First-principles data

r²SCAN+rVV10 gives an antiparallel bilayer of Sb2Te3 in AbCaB BaCbA stacking (sites labeled bottom to top, uppercase for anions and lowercase for cations) (remark: not checked against measurements) an energy relative to AbCaB CbAcB stacking of 131.67 meV per unit cell and a vertical distance between the nearest atomic planes of adjacent layers of 3.987 Å.